Calculated properties

r2SCAN meta-GGA run on Sc4MgFe2Ni (R3m, No. 160) finished: modulus of rigidity (G) = 26 GPa, modulus of elasticity in tension = 70 GPa